a P6$_{3}$/mmc AuSn (0001)/P2$_{1}$ HfZrO$_{4}$ (001) [ferroelectric hafnia (100)] stack was studied in r2SCAN+rVV10, where its shortest distance across equals 2.26 Å.

Within r2SCAN+rVV10 with HSE06 band edges, a film of P2$_{1}$/m Zn$_{3}$Mo$_{2}$O$_{9}$ (001) on F$\bar{4}$3m GaAs (111)B is found to have a valence offset (film less substrate) of -2.69 eV and a conduction offset (film less substrate) of 0.408 eV.

Within r2SCAN+rVV10 with HSE06 band edges, an I4/mcm Zr$_{2}$Ni (211) contact on Fm$\bar{3}$m MgO (100) (remark: this method failed a lab check: a barrier's change between two metals on one substrate) is found to have an electron barrier of 2.36 eV and a hole barrier of 4.33 eV.

a Pmc2$_{1}$ ScAlN$_{2}$ (010) [wurtzite (10-10)]/Fm$\bar{3}$m CdF$_{2}$ (111) stack was studied in r2SCAN+rVV10, where its work of separation equals 1.66 J/m², its shortest distance across equals 2.15 Å and its interface dipole equals -1.60 eV.

an I$\bar{4}$2d CuAlSe$_{2}$ (110)/Pm$\bar{3}$m TlCl (110) stack was studied in r2SCAN+rVV10, where its work of separation equals 0.530 J/m², its shortest distance across equals 2.25 Å and its interface dipole equals 1.42 eV.

Re (0001) bonded to Li$_{3}$PO$_{4}$ (110) was studied in r2SCAN+rVV10 with HSE06 band edges, where its electron barrier equals 4.33 eV.

a Fm$\bar{3}$m Au (111)/Fm$\bar{3}$m LiI (100) stack was studied in r2SCAN+rVV10 (remark: this method failed a lab check: work of separation), where its work of separation equals 0.485 J/m².

Within r2SCAN+rVV10, a Pnma CaSnO$_{3}$ (001)/I$\bar{4}$2d CuGaSe$_{2}$ (110) stack, coincidence cell 2 is found to have a work of separation of 1.12 J/m², a shortest distance across of 1.90 Å and an interface dipole of -0.890 eV.